DFT results

LaNi3Cu (space group Imma, #74) | WC | mean density of states in a window of roughly ±0.4 eV centred on EF 0.916 states/eV per atom